First-principles data

At the r2SCAN level, MgZrIn2 in P4/mmm shows a C11 of 147 GPa, a C12 of 36.4 GPa, a C13 of 52.0 GPa, a C33 of 151 GPa, a C44 of 55.6 GPa and a C66 of 56.3 GPa.